Computed values

With r²SCAN, we obtain for Ag substituting for Ir in Mg2Ir2Si in C2/m (1 in 12) a density of states within about 0.4 eV of the Fermi level of 0.347 states/eV per atom.

Calculations on the (010) surface of Li2S (lithium sulphide) in Pnma (9.4 Å thick) with rMGGAC yield an electron affinity of 1.20 eV.

Calculations on Ti2AlC MAX phase in P63/mmc with r2SCAN+SOC yield a density of states within about 0.4 eV of the Fermi level of 0.364 states/eV per atom.

Calculations on a chlorine-on-carbon substitution in Nb2CN in P63/mmc (substitution level 1/8) with HSE yield a density of states within about 0.4 eV of the Fermi level of 0.314 states/eV per atom.

Calculations on the (11-20) surface of Hf4C2SiGe in P-6m2 (4.9 Å thick) with r²SCAN yield a surface energy of 2.33 J/m².

Calculations on Zn substituting for Ni in UNi2P2 in I4/mmm (1 in 10) with HSE yield a density of states within about 0.4 eV of the Fermi level of 0.401 states/eV per atom, a spin polarisation near the Fermi level of 1.67 %, a net spin moment of the cell of 12.74 μB and a largest spin moment on one atom of 1.992 μB.

Calculations on an arsenic-on-tin substitution in Pd7Sn in Fm-3m (substitution level 1/4) with HSE yield a density of states within about 0.4 eV of the Fermi level of 0.721 states/eV per atom.

Calculations on EuPt4In in F-43m with MS1 yield a density of states within about 0.4 eV of the Fermi level of 1.487 states/eV per atom, a spin polarisation near the Fermi level of 74.98 % and a largest spin moment on one atom of 6.409 μB.

With r2SCAN+rVV10, we obtain for a neutral missing rubidium atom (12-fold site) in Rb5H3Cl2 in C2/m (relative to the pure elements, supercell of 30 atoms) (remark: doubtful: it includes the strain energy of another functional's geometry) a formation energy of 3.25 eV.

With r2SCAN+SOC, we obtain for a germanium-on-aluminum substitution (next to 6 Al, 3 Ta and 3 Zr) in Zr3Ta3Al2C4 in P3m1 (substitution level 1/6) a substitution energy of -0.27 eV.

Calculations on Mo3WSe6S2 in Cm with rVV10 yield a formation energy of -0.66 eV per atom.

Calculations on the (110) surface of In2SnS in I-42d (6.6 Å thick) with GGA-PBEsol yield an electron affinity of 4.24 eV.

With LDA, we obtain for an atomically thin sheet of PtSeTe in P-3m1 (N = 2 layers) a calculated band gap of 0.00 eV.

With BEEF-vdW, we obtain for a neutral In vacancy (site 1 of 4) in In2AlAsSb2 in Pm (24-atom cell, from the pure elements) (remark: doubtful: it includes the strain energy of another functional's geometry) a formation energy of 1.16 eV.

With r²SCAN, we obtain for ZrMo6P4 in P-6m2 a formation energy of -0.61 eV per atom.

With GGA-PBEsol, we obtain for the (11-20) surface of Hg3ZnSe2Te2 in R3m (4.4 Å thick) an electron affinity of 3.82 eV.

With HSE03, we obtain for Zr2Ag3 in I4/mmm a density of states within about 0.2 eV of the Fermi level of 0.448 states/eV per atom.

Calculations on a neutral Ta vacancy (next to 3 Al, 12 Mn and 1 Ta) in Ta2CrMn8Al in P3m1 (36-atom cell) with r²SCAN (remark: doubtful) yield a mean outward shift of the defect site's first shell of neighbours of 0.026 Å and a largest shift of a host atom of 0.077 Å.

With r²SCAN, we obtain for Ti2Fe2CoIrIn2 in P-4m2 a volume of 14.2 Å³ per atom.

Calculations on HfSc8Ge3N3 in Cm (middle pair) with r²SCAN (remark: doubtful: the reference from which the result counts may be unsound) yield an interaction energy of the pair (negative for attraction) of 0.273 eV.

With HSE, we obtain for a neutral Te vacancy (site 2 of 3) in Pb2Sn2SeTe3 in P1 (32-atom cell) a calculated gap between filled and empty levels of 0.193 eV.

With GGA-PBEsol, we obtain for the (001) surface of Sr2Bi3 in Pnna (9.9 Å thick) a work function of 3.21 eV.

Calculations on PtGeTe in Pca21 with HSE yield a calculated band gap of 0.34 eV.

With HSEsol, we obtain for a zirconium-on-tantalum substitution (site 1 of 4) in Ta15W in Pm-3m (substitution level 1/30) a density of states within about 0.4 eV of the Fermi level of 1.035 states/eV per atom.